Computed values

crystal	space group	case	functional	remark	result
aluminum arsenide (AlAs)	-	B$_{\mathrm{i}}$ diffusion, singly positive	r²SCAN	-	migration energy E$_{m}$ for 3D transport 0.33 eV
wadsleyite (magnesium orthosilicate)	#74	vacant Si site	r2SCAN with HSE06 band edges	further charges may be stable	charge-state transition level (+/2+) referenced to the VBM 0.85 eV; charge-state transition level (+/2+) under the CBM 5.78 eV; charge-state transition level (0/+) referenced to the VBM 1.77 eV; charge-state transition level (0/+) under the CBM 4.86 eV; charge-state transition level (4−/3−) referenced to the VBM 4.24 eV; charge-state transition level (4−/3−) under the CBM 2.39 eV
TaSiAs	#129	dilute P impurity	r²SCAN	it replaces As; with a chemical potential of -0.48 eV for the replaced atom	enthalpy of dissolution of the solute from its elemental form -0.73 eV
orthorhombic Ca$_{3}$AsN	-	C substituting for As	r2SCAN with HSE06 band edges	-	ZPL position for electron capture by a center of charge 0 1.13 eV; relaxation energy for electron capture in charge state 0 0.41 eV; mean phonon energy of the q → q − 1 electron-capture transition with q = 0 39 meV; lower bound on the HR factor for electron capture at charge 0 10.6; classical activation energy for non-radiative electron capture by a centre of charge 0 0.31 eV; E$_{em}$ (radiative e⁻ capture, initial charge 0) 0.71 eV